{"compound": "Cr1 Pt2", "space_group": "Immm, No. 71", "method": "SOGGA", "remark": "not the ground state; doubtful", "ΔE_f [eV atom⁻¹]": -0.21}
{"compound": "I2 O1 Th1", "space_group": "R3m, No. 160", "method": "rev-vdW-DF2", "lowest ω_opt(Γ) (< 0 if imaginary) [cm-1]": 69.31}
{"compound": "GeIn4STe6", "space_group": "P-3m1", "system": "on the lattice of GeSb4STe6", "method": "DFT-LDA", "electronic density of states near the Fermi level (within about 0.4 eV) [states/eV per atom]": 0.372}
{"compound": "Hf3 O10 Sr4", "space_group": "I4/mmm, No. 139", "method": "MACE-MPA-0 (machine-learned potential)", "V/N [Å^3/atom]": 14.7}
{"compound": "ordered Mg0.6Hg0.4S0.2Te0.8", "space_group": "R3m, No. 160", "method": "SOGGA11-X", "computed minimum vertical band gap [eV]": 2.933}
{"compound": "Ba2 Hf1 Nb1 Se6", "space_group": "P4/mmm, No. 123", "method": "SOGGA", "computed band gap E_g [eV]": 0.00}
{"compound": "Lu2Rh5B4", "space_group": "Fmmm", "method": "SOGGA11", "ΔE_f [eV atom⁻¹]": -0.77}
{"compound": "Al1 C3 Ga2 Mn3 Sc6", "space_group": "C2/m, No. 12", "system": "under uniaxial strain of -0.8% in the [100] direction", "method": "MACE-MPA-0 (machine-learned potential)", "V/N [Å^3/atom]": 15.3}